{"formula": "orthorhombic Al6Cu6Y", "sg": "Immm, orthorhombic", "xc": "r²SCAN", "volumetric mass density [g/cc]": 5.66, "decomposition energy (negative if stable) [meV/atom]": 4, "energy of cohesion [eV atom⁻¹]": 4.16, "density of states at the Fermi energy [per eV per atom]": 0.23}
{"formula": "orthorhombic Ga2InEr6", "sg": "Immm, orthorhombic", "xc": "r²SCAN", "volumetric mass density [g/cc]": 8.82, "decomposition energy (negative if stable) [meV/atom]": 0, "density of states at the Fermi energy [per eV per atom]": 0.50}
{"formula": "Rh2As", "sg": "Pnma", "xc": "r²SCAN", "volumetric mass density [g/cc]": 10.83, "decomposition energy (negative if stable) [meV/atom]": 111, "energy of cohesion [eV atom⁻¹]": 4.99, "density of states at the Fermi energy [per eV per atom]": 0.67}
{"formula": "monoclinic Ga5Co2Ti2Zr2", "sg": "P2/m, monoclinic", "xc": "r²SCAN", "volumetric mass density [g/cc]": 7.01, "decomposition energy (negative if stable) [meV/atom]": 132, "energy of cohesion [eV atom⁻¹]": 4.50, "density of states at the Fermi energy [per eV per atom]": 0.42}
{"formula": "tetragonal Al5FeMn4", "sg": "P4/mmm, tetragonal", "xc": "r²SCAN", "volumetric mass density [g/cc]": 4.99, "decomposition energy (negative if stable) [meV/atom]": 12, "energy of cohesion [eV atom⁻¹]": 3.86, "density of states at the Fermi energy [per eV per atom]": 0.46}
{"formula": "ScZr4N4", "sg": "I4/m", "xc": "r²SCAN", "volumetric mass density [g/cc]": 6.41, "decomposition energy (negative if stable) [meV/atom]": 44, "energy of cohesion [eV atom⁻¹]": 6.88, "density of states at the Fermi energy [per eV per atom]": 0.37}
{"formula": "monoclinic CrCuP2Te6", "sg": "C2, monoclinic", "xc": "r²SCAN+rVV10", "volumetric mass density [g/cc]": 5.65, "decomposition energy (negative if stable) [meV/atom]": 103, "energy of cohesion [eV atom⁻¹]": 3.07}
{"formula": "rhombohedral Sn2Ru3Nb2", "sg": "R3m, rhombohedral", "xc": "r²SCAN", "volumetric mass density [g/cc]": 9.84, "decomposition energy (negative if stable) [meV/atom]": -89, "energy of cohesion [eV atom⁻¹]": 5.85}
{"formula": "orthorhombic NiPrSi2", "sg": "Cmcm, orthorhombic", "xc": "GGA-PBEsol", "volumetric mass density [g/cc]": 6.23, "decomposition energy (negative if stable) [meV/atom]": -36, "density of states at the Fermi energy [per eV per atom]": 0.42}
{"formula": "ilmenite CdSnO3", "sg": "R-3", "xc": "r²SCAN", "volumetric mass density [g/cc]": 7.13, "decomposition energy (negative if stable) [meV/atom]": 1, "energy of cohesion [eV atom⁻¹]": 4.21, "experimental value": "CdSnO3 (perovskite type, Pnma): density 7.615 g/cm³ (X-ray cell volume)"}
{"formula": "rhombohedral Mg15CaB144N16", "sg": "R3m, rhombohedral", "xc": "r²SCAN", "volumetric mass density [g/cc]": 2.61, "decomposition energy (negative if stable) [meV/atom]": 0, "energy of cohesion [eV atom⁻¹]": 6.10}
{"formula": "monoclinic CdP4", "sg": "P21/c, monoclinic", "xc": "r²SCAN+rVV10", "volumetric mass density [g/cc]": 3.85, "decomposition energy (negative if stable) [meV/atom]": -30, "energy of cohesion [eV atom⁻¹]": 3.24, "experimental value": "density 3.9 g/cm³ (monoclinic)"}
{"formula": "hexagonal Fe3MnTi2", "sg": "P63/mmc, hexagonal", "xc": "r²SCAN", "volumetric mass density [g/cc]": 6.51, "decomposition energy (negative if stable) [meV/atom]": 11, "energy of cohesion [eV atom⁻¹]": 4.61, "density of states at the Fermi energy [per eV per atom]": 0.47}
{"formula": "rhombohedral IrF3", "sg": "R-3c, rhombohedral", "xc": "r²SCAN+rVV10", "volumetric mass density [g/cc]": 8.77, "decomposition energy (negative if stable) [meV/atom]": -54, "energy of cohesion [eV atom⁻¹]": 4.07}
{"formula": "monoclinic Bi2CaO4", "sg": "C2/m, monoclinic", "xc": "r²SCAN+rVV10", "volumetric mass density [g/cc]": 7.33, "decomposition energy (negative if stable) [meV/atom]": 24, "energy of cohesion [eV atom⁻¹]": 4.57}
{"formula": "cubic ordered W0.5Mo0.5", "sg": "Fd-3m, cubic", "xc": "r²SCAN", "volumetric mass density [g/cc]": 14.73, "decomposition energy (negative if stable) [meV/atom]": 6, "energy of cohesion [eV atom⁻¹]": 6.80, "density of states at the Fermi energy [per eV per atom]": 0.50}
{"formula": "rhombohedral Rh3Lu2Ge", "sg": "R-3m, rhombohedral", "xc": "r²SCAN", "volumetric mass density [g/cc]": 11.88, "decomposition energy (negative if stable) [meV/atom]": -2, "energy of cohesion [eV atom⁻¹]": 5.76, "density of states at the Fermi energy [per eV per atom]": 0.56}
{"formula": "orthorhombic Bi2InRb3", "sg": "Ibam, orthorhombic", "xc": "r²SCAN+rVV10", "volumetric mass density [g/cc]": 4.88, "decomposition energy (negative if stable) [meV/atom]": -6, "energy of cohesion [eV atom⁻¹]": 2.19}
{"formula": "CuGa8(BF4)7F4", "sg": "P1", "xc": "r²SCAN", "volumetric mass density [g/cc]": 2.99, "decomposition energy (negative if stable) [meV/atom]": 120, "energy of cohesion [eV atom⁻¹]": 4.56}
{"formula": "monoclinic Nb2Se2S", "sg": "P21/m, monoclinic", "xc": "r²SCAN+D4", "volumetric mass density [g/cc]": 6.36, "decomposition energy (negative if stable) [meV/atom]": 34, "density of states at the Fermi energy [per eV per atom]": 0.37}
{"formula": "monoclinic Mn7F16", "sg": "C2/m, monoclinic", "xc": "r²SCAN+U", "volumetric mass density [g/cc]": 3.75, "decomposition energy (negative if stable) [meV/atom]": 16}
{"formula": "hexagonal Fe6MnGe", "sg": "P-6m2, hexagonal", "xc": "r²SCAN", "volumetric mass density [g/cc]": 7.91, "decomposition energy (negative if stable) [meV/atom]": 127, "energy of cohesion [eV atom⁻¹]": 4.33, "density of states at the Fermi energy [per eV per atom]": 0.52}
{"formula": "hexagonal AlHf4C2N", "sg": "P63mc, hexagonal", "xc": "r²SCAN", "volumetric mass density [g/cc]": 11.38, "decomposition energy (negative if stable) [meV/atom]": 52, "energy of cohesion [eV atom⁻¹]": 7.27, "density of states at the Fermi energy [per eV per atom]": 0.52}
{"formula": "monoclinic MgAs2", "sg": "C2/m, monoclinic", "xc": "r²SCAN+rVV10", "volumetric mass density [g/cc]": 4.70, "decomposition energy (negative if stable) [meV/atom]": 348, "energy of cohesion [eV atom⁻¹]": 2.76, "density of states at the Fermi energy [per eV per atom]": 0.31}
{"formula": "Pr7ZrNi8Bi8", "sg": "F-43m", "xc": "HSE", "volumetric mass density [g/cc]": 9.41, "decomposition energy (negative if stable) [meV/atom]": 19}
{"formula": "BaCrP2O7", "sg": "P-1", "xc": "r²SCAN+U", "volumetric mass density [g/cc]": 4.15, "decomposition energy (negative if stable) [meV/atom]": 1}
{"formula": "orthorhombic Al5Ir3Y2", "sg": "Ibam, orthorhombic", "xc": "r²SCAN", "volumetric mass density [g/cc]": 8.29, "decomposition energy (negative if stable) [meV/atom]": 42, "energy of cohesion [eV atom⁻¹]": 5.70, "density of states at the Fermi energy [per eV per atom]": 0.42}
{"formula": "monoclinic Hf3Sr2O8", "sg": "C2/m, monoclinic", "xc": "r²SCAN", "volumetric mass density [g/cc]": 7.07, "decomposition energy (negative if stable) [meV/atom]": 69, "energy of cohesion [eV atom⁻¹]": 7.11}
{"formula": "Nb3O", "sg": "R-3c", "xc": "r²SCAN", "volumetric mass density [g/cc]": 8.22, "decomposition energy (negative if stable) [meV/atom]": 142, "energy of cohesion [eV atom⁻¹]": 6.50, "density of states at the Fermi energy [per eV per atom]": 0.62}
{"formula": "monoclinic Hf6C5", "sg": "C2/m, monoclinic", "xc": "r²SCAN", "volumetric mass density [g/cc]": 12.51, "decomposition energy (negative if stable) [meV/atom]": -14, "energy of cohesion [eV atom⁻¹]": 7.97, "density of states at the Fermi energy [per eV per atom]": 0.21}
{"formula": "orthorhombic ZrLa2O5", "sg": "Pnma, orthorhombic", "xc": "r²SCAN+rVV10", "volumetric mass density [g/cc]": 6.00, "decomposition energy (negative if stable) [meV/atom]": 27, "energy of cohesion [eV atom⁻¹]": 7.38}
{"formula": "MgGa2SiN4", "sg": "I-42m", "xc": "r²SCAN", "volumetric mass density [g/cc]": 4.69, "decomposition energy (negative if stable) [meV/atom]": 29, "energy of cohesion [eV atom⁻¹]": 4.87}